First-principles data

At the PBEsol on HSE06 geometries level, Si on La's site next to Y on La's site in hexagonal La2O3 [P-3m1] (charge 0, spin 1/2, about Cs symmetry) (remark: this charge is never the stable one) shows a total lanthanum spin population of 0.46 electrons, a total oxygen spin population of 0.42 electrons, a total silicon spin population of 0.00 electrons and a total yttrium spin population of 0.12 electrons.